Simulation summary

| compound | case | method | remark | result |
|---|---|---|---|---|
| amorphous hydrogenated silicon nitride (SiN:H) with 20 atomic percent hydrogen (simulation cell Si44N62H26) | one HF molecule, most stable site in a single supercell, center 2.12 Å from the nearest unperturbed host atom, shortest guest–host distance d(H–N) = 1.61 Å, static | r²SCAN+rVV10 | the glass is a bond-switching model; for the intact gas, which may also react with the glass | guest harm. vib. freq. (highest, glass fixed) 2720 cm^-1; 2nd highest harmonic frequency from the guest-only partial Hessian 980 cm^-1; 3rd largest harmonic wavenumber of the guest species with the host immobilized 950 cm^-1; harmonic vibrational frequency of the guest's 4th highest mode with the glass atoms frozen 240 cm^-1; harmonic vibrational frequency of the guest's 5th highest mode with the glass atoms frozen 140 cm^-1; harmonic vibrational frequency of the guest's 6th highest mode with the glass atoms frozen 100 cm^-1 |
| non-crystalline Al2SiO5 | one N2 molecule, transition state for passage through the bottleneck of one cell (ring of 4 Al, 2 Si and 6 O), centred 1.95 Å from the nearest atom of the undeformed glass, tightest contact N to O at 2.46 Å | r²SCAN+rVV10 | a learned potential made the glass; bonds of the glass change | guest harm. vib. freq. (highest, glass fixed) 2470 cm^-1; 2nd highest harmonic frequency from the guest-only partial Hessian 330 cm^-1; 3rd largest harmonic wavenumber of the guest species with the host immobilized 260 cm^-1; harmonic vibrational frequency of the guest's 4th highest mode with the glass atoms frozen 250 cm^-1; harmonic vibrational frequency of the guest's 5th highest mode with the glass atoms frozen 200 cm^-1 |
| amorphous SiO2 of ordinary density, built by bond switching | one CO2 molecule, at one cell's bottleneck, in a ring of 8 Si and 8 O atoms, centred 2.42 Å from the nearest atom of the undisturbed glass, closest contact O to O 2.63 Å, at the transition state | r²SCAN+rVV10 | the glass is a bond-switching model | harmonic vibrational frequency of the guest's 7th highest mode with the glass atoms frozen 140 cm^-1; harmonic vibrational frequency of the guest's 8th highest mode with the glass atoms frozen 70 cm^-1 |
| non-crystalline ZrO2 | one Kr atom, most stable site in a single supercell, center 2.08 Å from the nearest unperturbed host atom, shortest guest–host distance d(Kr–O) = 2.70 Å, static | r²SCAN+rVV10 | a learned potential made the glass | guest harm. vib. freq. (highest, glass fixed) 180 cm^-1; 2nd highest harmonic frequency from the guest-only partial Hessian 130 cm^-1; 3rd largest harmonic wavenumber of the guest species with the host immobilized 120 cm^-1 |
| organosilicate glass (SiCOH) with CH3/Si = 1 (Si22C22O33H66 model) | one CH4 molecule, at rest in the lowest-energy site of one cell, centered 2.64 Å from the nearest atom of the pristine glass, shortest H–H contact 2.31 Å | r²SCAN+rVV10 | the glass is a bond-switching model | harmonic vibrational frequency of the guest's 13th highest mode with the glass atoms frozen 140 cm^-1; harmonic vibrational frequency of the guest's 14th highest mode with the glass atoms frozen 120 cm^-1; harmonic vibrational frequency of the guest's 15th highest mode with the glass atoms frozen 100 cm^-1 |
| a-Si:H with C_H = 10 at.% (simulation cell: H12Si108) | one NH3 molecule, bottleneck of one cell, centre to nearest atom in the undisturbed glass: 1.72 Å, closest contact: H–H 1.70 Å, transition state | r²SCAN+rVV10 | a learned potential made the glass; for the intact gas, which may also react with the glass; what the saddle joins is unconfirmed; a lower path may be missing; the top is approximate, as no saddle converged | guest harm. vib. freq. (highest, glass fixed) 3550 cm^-1; 2nd highest harmonic frequency from the guest-only partial Hessian 3510 cm^-1; 3rd largest harmonic wavenumber of the guest species with the host immobilized 3410 cm^-1; harmonic vibrational frequency of the guest's 4th highest mode with the glass atoms frozen 1650 cm^-1; harmonic vibrational frequency of the guest's 5th highest mode with the glass atoms frozen 1580 cm^-1; harmonic vibrational frequency of the guest's 6th highest mode with the glass atoms frozen 1100 cm^-1 |
| phosphosilicate glass with one P to eight Si (modelled as Si32P4O74) | one CH4 molecule, at one cell's bottleneck, centred 2.08 Å from the nearest atom of the undisturbed glass, closest contact H to O 2.08 Å, at the transition state | r²SCAN+rVV10 | the glass is a bond-switching model | guest harm. vib. freq. (highest, glass fixed) 3320 cm^-1; 2nd highest harmonic frequency from the guest-only partial Hessian 3210 cm^-1; 3rd largest harmonic wavenumber of the guest species with the host immobilized 3150 cm^-1; harmonic vibrational frequency of the guest's 4th highest mode with the glass atoms frozen 3040 cm^-1; harmonic vibrational frequency of the guest's 5th highest mode with the glass atoms frozen 1590 cm^-1; harmonic vibrational frequency of the guest's 6th highest mode with the glass atoms frozen 1570 cm^-1 |
| SiBCN (amorphous, 8 at% H, model formula Si28B24N54C8H10) | one H2O molecule, most stable site in a single supercell, center 1.93 Å from the nearest unperturbed host atom, shortest guest–host distance d(H–N) = 1.58 Å, static | r²SCAN+rVV10 | the glass is a bond-switching model; for the intact gas, which may also react with the glass | guest harm. vib. freq. (highest, glass fixed) 3510 cm^-1; 2nd highest harmonic frequency from the guest-only partial Hessian 2360 cm^-1; 3rd largest harmonic wavenumber of the guest species with the host immobilized 1410 cm^-1; harmonic vibrational frequency of the guest's 4th highest mode with the glass atoms frozen 1030 cm^-1; harmonic vibrational frequency of the guest's 5th highest mode with the glass atoms frozen 910 cm^-1; harmonic vibrational frequency of the guest's 6th highest mode with the glass atoms frozen 570 cm^-1 |
| non-crystalline Si4O5N2 | one CH4 molecule, at one cell's bottleneck, in a ring of 9 Si, 2 N and 7 O atoms, centred 1.94 Å from the nearest atom of the undisturbed glass, closest contact H to N 2.05 Å, at the transition state | r²SCAN+rVV10 | a learned potential made the glass | harmonic vibrational frequency of the guest's 13th highest mode with the glass atoms frozen 400 cm^-1; harmonic vibrational frequency of the guest's 14th highest mode with the glass atoms frozen 330 cm^-1 |
| FSG (SiOF) with 7 at.% F (modeled as Si36F8O68) | one Kr atom, most stable site in a single supercell, center 3.35 Å from the nearest unperturbed host atom, shortest guest–host distance d(Kr–F) = 3.39 Å, static | r²SCAN+rVV10 | the glass is a bond-switching model | guest harm. vib. freq. (highest, glass fixed) 40 cm^-1; 2nd highest harmonic frequency from the guest-only partial Hessian 20 cm^-1 |
| porous organosilicate glass (SiCOH) with a CH3:Si ratio of 2:3 (Si27C18O45H54 model) | one CH4 molecule, at rest in the lowest-energy site of one cell, centered 2.55 Å from the nearest atom of the pristine glass, shortest H–H contact 2.34 Å | r²SCAN+rVV10 | the glass is a bond-switching model | guest harm. vib. freq. (highest, glass fixed) 3150 cm^-1; 2nd highest harmonic frequency from the guest-only partial Hessian 3140 cm^-1; 3rd largest harmonic wavenumber of the guest species with the host immobilized 3130 cm^-1; harmonic vibrational frequency of the guest's 4th highest mode with the glass atoms frozen 3010 cm^-1; harmonic vibrational frequency of the guest's 5th highest mode with the glass atoms frozen 1550 cm^-1; harmonic vibrational frequency of the guest's 6th highest mode with the glass atoms frozen 1540 cm^-1 |
| borophosphosilicate glass with a 3:2:14 molar ratio of boron to phosphorus to silicon (model composition Si28B6P4O75) | one H2 molecule, saddle-point configuration, bottleneck ring of one model cell (5 Si, 1 B, 1 P, 7 O), center-to-nearest-atom distance 2.27 Å in the undisturbed glass, minimum contact distance 2.39 Å (H···O) | r²SCAN+rVV10 | the glass is a bond-switching model; one of the path's saddles is unconfirmed, so the barrier may be too low | guest harm. vib. freq. (highest, glass fixed) 4410 cm^-1; 2nd highest harmonic frequency from the guest-only partial Hessian 650 cm^-1; 3rd largest harmonic wavenumber of the guest species with the host immobilized 530 cm^-1; harmonic vibrational frequency of the guest's 4th highest mode with the glass atoms frozen 390 cm^-1; harmonic vibrational frequency of the guest's 5th highest mode with the glass atoms frozen 220 cm^-1 |